monoclinic ordered W0.5Mo0.5GeSi (C2/m), (100) slab, film thickness 4.0 Å by BLYP → density of states N(E) averaged over approximately E_F ± 0.2 eV 1.064 states/eV per atom